DFT results

Calculations on Li at an interstitial site ($\mathrm{Li_{i}}$) in ZnO (zinc monoxide) (charge +1, C3v symmetry, atom: the defect's Li, with 3 O and 6 Zn as neighbours) with PBEsol at r2SCAN's lattice yield an ω$_E$ (stiffest axis, all other atoms clamped) of 492 1/cm.
Calculations on Bi at the In position ($\mathrm{Bi_{In}}$) in bixbyite diindium trioxide in #206 (indium site of C2 point symmetry, charge q = +2, scattering from mobile carriers omitted, [defect] = 1 × 10²⁶ m⁻³, temperature 300 K, relaxation-time approx.) with PBEsol (partly with r2SCAN force constants) + T-matrix and Boltzmann transport (remark: the same calculation in r2SCAN missed its lab check on dopants that give free carriers; the defect's scattering is probably a little low) yield a phonon frequency f_50 at 50% of the accumulated κ$_{ph}$ of 1.4 THz and a phonon mean free path Λ corresponding to a normalized cumulative thermal conductivity of 50% of 120 nm.
Calculations on bulk AlP (F-43m) in which 1.56% of the phosphorus sites are occupied by sulfur (impurity density 3.8×10²⁰ cm⁻³) (periodic dopants in the neutral charge state, lattice vectors of the r2SCAN-relaxed undoped host, spin-orbit effects omitted) with LAK on r2SCAN geometries (remark: the same calculation in HSE06 missed its lab check) yield a theoretical electron-induced band gap change in the pristine host (jellium model, equal carrier density) of -0.001 eV, a Drude effective mass of the pure host with as many conduction electrons on a homogeneous positive background of 0.419 m_e and an unscreened plasma frequency of the undoped host with the same number of electrons in a jellium background of 1.12 eV.
With ωB97M-V//r2SCAN+rVV10, we obtain for PH$_3$ adsorbed on GaN(0001) with 3/4 ML Cl (three Cl per four top Ga atoms) (coverage 0.95 per nm², reacted: its P on 1 Ga, Cl came loose from the slab, and in the surface 6 Ga-Cl bonds opened and 2 Ga-Cl bonds formed) (remark: not checked against measurements; the slab has an unscreened polarization field; other products may be lower) an E$_{ads}$ for reactive adsorption from the gas phase (negative if exothermic) of -0.63 eV.
With HISS + one-dimensional multiphonon theory with HSE06 coupling, we obtain for Si on Hf's site next to interstitial H in monoclinic HfO2 in P21/c (net spin 0 μB at charge +1 and 1 μB at charge 0) (remark: one charge is never the lowest (negative U); one vibration describes it poorly; from an extrapolated curve; other routes probably dominate; such values missed their lab check badly, and real capture can be far faster) a σ$_n$(T = 300 K) for direct multiphonon capture of an electron at a defect of charge +1 of 8.2e-19 cm².
Calculations on Rh(acac)(CO)$_2$* → Rh(acac)(CO)* + CO* on Rh(211) with 7.9 O per nm² preadsorbed (1.78 nm² cell, acac: acetylacetonate) with harmonic transition-state theory on RPBE//rev-vdW-DF2 (remark: may be too fast, as any rise to the separated fragments isn't counted) yield a log10 of the reactive sticking coefficient at 300 °C, neglecting site blocking by the layer of -28.3.
Calculations on a bilayer of WSiGeN4 (N-Si-N-W-N-Ge-N from the bottom) on WSiGeN4 (N-Ge-N-W-N-Si-N from the bottom) in AbBcBbA BaAcAaB stacking (sites lettered from the bottom, anions in capitals) with r2SCAN+rVV10 (remark: not checked against measurements) yield a zone-center VBM energy with the top-side vacuum level set to zero of -5.511 eV, a fraction of the VBM probability density in layer 1 from the bottom of 50 %, a fraction of the VBM probability density in layer 2 from the bottom of 50 %, a K-valley conduction band edge E$_c$ relative to the vacuum level on the upper side of -3.750 eV, a layer-projected weight of the conduction band minimum (CBM) on layer 1 from the bottom of 50 % and a layer-projected weight of the conduction band minimum (CBM) on layer 2 from the bottom of 50 %.
With transition-state theory with Eckart tunneling on PBE0-D3(BJ)//ωB97X-D3(BJ), we obtain for the protonolysis reaction SiCl(CH$_3$)(OCH$_3$)$_2$(g) + CH$_3$OH(g) → SiCl(OCH$_3$)$_3$(g) + CH$_4$(g) (remark: the same calculation in ωB97M-V missed its lab check on rates) a log₁₀ of the second-order rate constant (cm³ molecule⁻¹ s⁻¹) in the infinite-pressure limit at 100 °C of -36.4, a log₁₀ of the second-order rate constant (cm³ molecule⁻¹ s⁻¹) in the infinite-pressure limit at 200 °C of -32.1, a log₁₀ of the second-order rate constant (cm³ molecule⁻¹ s⁻¹) in the infinite-pressure limit at 300 °C of -29.2 and a log₁₀ of the second-order rate constant (cm³ molecule⁻¹ s⁻¹) in the infinite-pressure limit at 400 °C of -27.1.
Calculations on the band of the rock of CH3 bonded to Ga (2 modes per cell) at the reacting site after the step O-GaMe2* + H2O → O-GaMe(OH)* + CH4 (earlier: GaMe3 binds at O-H and loses Me as CH4) on amorphous InGaZnO$_4$ slab bearing 6.9 OH per square nanometer of surface (slab model with a cell area of 1.2 nm²) with rev-vdW-DF2 (remark: such values missed their lab check in r2SCAN+rVV10; one small patch, and a learned potential made the glass; the product may have lower forms) yield an intensity-weighted mean harmonic frequency of 737 1/cm.
With r2SCAN+rVV10//rev-vdW-DF2, we obtain for an adlayer of iPr-amd on Al-terminated Ni2Al3(10-11) (1.93 nm² cell, iPr-amd: N,N'-diisopropylacetamidinate) (remark: not checked against measurements) a mean formation energy per adsorbate at 0.5 per nm², referenced to CH$_4$(g), NH$_3$(g) and H$_2$(g) of 5.02 eV, a mean formation energy per adsorbate at 1.0 per nm², referenced to CH$_4$(g), NH$_3$(g) and H$_2$(g) of 5.05 eV, a mean formation energy per adsorbate at 1.6 per nm², referenced to CH$_4$(g), NH$_3$(g) and H$_2$(g) of 5.20 eV and a mean formation energy per adsorbate at 2.1 per nm², referenced to CH$_4$(g), NH$_3$(g) and H$_2$(g) of 5.32 eV.
Calculations on the reaction S(g) → S(surface) on restructured C54 TiSi$_2$(001) with 7.7 S nm⁻² adsorbed on the initially bare surface (in-plane supercell area: 1.57 nm2) with rev-vdW-DF2//r2SCAN+rVV10 (remark: not checked against measurements; a rebuilt layer, which a real surface needn't reach) yield a mean energy of reaction for building up this coverage from zero of -4.96 eV.
Calculations on rocksalt-structured Al$_{0.67}$Sc$_{0.33}$N with 2.08% of its cation sites taken by Zn and 2.08% by Hf (fully relaxed Al$_{30}$Sc$_{16}$HfZnN$_{48}$ supercell, one special quasi-random structure) with GGA-PBEsol (remark: not checked against measurements) yield an a-axis lattice constant of 4.230 angstrom.
With HSE06, we obtain for the Al–Be complex ($\mathrm{Al_{C}}$–$\mathrm{Be_{C}}$) in C (carbon) in #227 (lowest-energy configuration for each charge state) a defect relaxation volume in charge state +1 at E$_F$ = E$_{VBM}$ of 9.3 Å^3, a relaxation volume in charge state +1 with the Fermi level at the conduction band minimum of 10.1 Å^3, a slope of defect formation energy vs. (001) biaxial tensile strain, charge state +1, Fermi level at VBM of -479 meV/%, a dE_f/dε for uniaxial stress ∥ [110] (ε > 0 in tension, q = +1, E$_F$ = E$_{VBM}$, min. over orientations) of -316 meV/% and a max ∂E$_{form}$/∂ε for [110] uniaxial stress, tension positive, maximum taken over orientations, charge state q = +1, ε$_F$ = VBM of -158 meV/%.
With r2SCAN+rVV10, we obtain for an O atom (in O2; bonded to O, and to 2 Pt of the surface) of reacted O3 (split into O2 (on Pt) and O (on Pt)) on bare Pt(111) slab (coverage = 0.94/nm2) (remark: other products may be lower) a d_O-O of 1.39 angstrom, a minimum O–Pt bond distance to the substrate of 2.12 angstrom, a longest O–Pt(surf) bond length of 2.14 angstrom and a perpendicular height above the outermost heavy atom of the adsorbate-free substrate of 1.6 angstrom.
Calculations on the first transition state in the aqueous cleavage of the Si-O bond of Si(OH)2-O in the ring Si(OH)2O(SiH2O)2 (a cluster model of strained SiO2) by F⁻ with NH4⁺ (3 further explicit waters, etchant at 1 mol/L, its parts already together, associative path; at this point: Si-F forms) with B3LYP-D4/C-PCM yield a r(Si–O_leaving) of 1.673 angstrom, an imag. freq. (abs. value) of 154 1/cm, a d(Si–F) of the forming bond of 2.235 angstrom and an angle θ between the incipient bond and the bond to the leaving group (LG) of 177 deg.
With optB88-vdW//rev-vdW-DF2, we obtain for the reaction AlH(CH3)2* → AlH(CH3)* + CH3* on Al/Sc-terminated Al3Sc(111) precovered with 8.6 Cl per nm² (1.16 nm² cell) (remark: the same calculation in rev-vdW-DF2 missed its lab check on clean surfaces' barriers; any barrier to entering the layer is left out) an E$_{TS}$ − E(gas-phase reactant) of -0.12 eV.
Calculations on HCOOH* dissociation to HCOO* and H* on the Mo(110) surface with 2.3 preadsorbed EtCp ligands per nm² (periodic surface cell of 1.75 square nanometres) with rev-vdW-DF2 yield an O-H bond length in the transition state (breaking bond) of 1.25 angstrom, a magnitude of the imaginary frequency at the transition state in the rigid-slab approximation of 1308 1/cm, a q$_{Bader}$(ads) at the TS of -1.23 e and a zero-point energy correction to the forward activation energy of -0.17 eV.
Calculations on an O atom (bonded to 3 In and 1 Ga; 2.59 Å from the defect) at interstitial H (charge -1; as H on metal; nearest metals Ga at 1.9 Å, Ga at 2.0 Å, In at 2.0 Å, Zn at 2.6 Å and In at 3.3 Å) in non-crystalline In–Ga–Zn oxide with [In]:[Ga]:[Zn] = 2:3:1 with r²SCAN (remark: such values missed their lab check; a learned potential made the glass; usually not the lowest form at this charge) yield a ¹⁷O QCC (C_Q) of 2.49 MHz and an asymmetry parameter η of the electric field gradient tensor of 0.49.
With r2SCAN+rVV10, we obtain for initially bare rutile GeO2(110), after adsorbing 3.7 HBr per nm² (1.07 nm² cell) (remark: sensitive to the slab's thickness) a change in the vacuum level from the unmodified surface, with potentials aligned deep in the slab of -0.27 eV.
With HSE06 on r2SCAN geometries, we obtain for an O atom (bonded to 1 In, 1 Ga and 2 Zn at 1.92 to 2.19 Å) in amorphous In-Ga-Zn oxide (In:Ga:Zn = 1:2:1) (defect-free, quenched sample 6) (remark: such values missed their lab check; a learned potential made the glass) a ¹⁷O QCC (C_Q) of -1.95 MHz.
With RPBE on rescaled r2SCAN geometries, we obtain for a free-standing 0.69 nm thick (100) film of Al$_2$Sc in #227 (7-atomic-layer slab with two Al-terminated surfaces) (remark: not checked against measurements; the relaxation wasn't fully converged) an energy per atom relative to the bulk crystal at 0 K (excess atoms referenced to Al metal) of 0.401 eV/atom and a surface energy per nominal area at 0 K (excess atoms referenced to Al metal) of 1.21 J/m².
With r²SCAN, we obtain for a single interstitial Mo atom in a-CaMgSi$_2$O$_6$ (charge +4 e, most stable site in each amorphous cell, cell-averaged) (remark: a learned potential made the glass) a Q$_B$(Mo) of 2.31 e and a total spin moment of the cell of 2 Bohr magnetons.
With HSE06, we obtain for Ga on As's site near the interface of HfO2 on GaAs(110) (5.2 Å into the GaAs from interface 1, the upper (110) face of GaAs against HfO2, at a site bonded to 4 Ga) (remark: one site in one model; this method missed its lab check) an E$_t$ − E$_v$ (0/-1), a-HfO$_2$ of 3.89 eV, a thermodynamic transition level (0/-1), energy below the conduction band minimum of amorphous HfO$_2$ of 1.67 eV, a (-1/-2) charge transition level above the VBM of GaAs of 0.64 eV, a (-1/-2) charge transition level below the CBM of GaAs of 0.61 eV, an E$_t$ − E$_v$ (-1/-2), a-HfO$_2$ of 4.06 eV and a thermodynamic transition level (-1/-2), energy below the conduction band minimum of amorphous HfO$_2$ of 1.49 eV.
With optB88-vdW//rev-vdW-DF2, we obtain for cyclo[CH2CH2CH2CH2CH2CH2] adsorbed on Ir(100) (remark: the same calculation in rev-vdW-DF2 missed its lab check on binding energies) an adsorption Gibbs free energy ΔG$_{ads}$(T, p) at T = 200 °C and p = 10 Pa, harmonic approximation of 0.24 eV, an adsorption Gibbs free energy ΔG$_{ads}$(T, p) at T = 300 °C and p = 10 Pa, harmonic approximation of 0.47 eV and an adsorption Gibbs free energy ΔG$_{ads}$(T, p) at T = 400 °C and p = 10 Pa, harmonic approximation of 0.70 eV.